Simulation summary

bare W(110), reaction SiH3(nBu) → SiH2(nBu)* + H* (SiH3(nBu) = butylsilane), 1.13 nm² cell / RPBE//r2SCAN+rVV10 (remark: not checked against measurements) / adsorbed-product state energy with respect to the isolated reactants (with annealing of the surface) -2.30 eV
CH3CH(CH3)NCCH3* → CH3C(CH3)NCCH3* + H* on the Si-terminated CoSi2(111) surface / rev-vdW-DF2 (remark: not checked against measurements) / reaction energy E_rxn, non-interacting separate adsorbates 0.60 eV
CH2NH(a) → CH2(a) + NH(a), HfN(100), Hf/N termination / RPBE//rev-vdW-DF2 (remark: not checked against measurements; the program warned about an electronic state) / reaction energy E_rxn, non-interacting separate adsorbates 0.37 eV
the reaction cyclo[C(CH2CH3)(SiH2)CHCHCHCH]* → (EtCp)* + SiH2* on Si-terminated NiSi2(111) / r2SCAN+rVV10//rev-vdW-DF2 (remark: not checked against measurements) / reaction energy E_rxn, non-interacting separate adsorbates -0.02 eV